Computed values

orthorhombic ScGe2TaO6 [Pmm2, orthorhombic] was studied in PBEsol, where its atomic volume equals 13 Å³ per atom.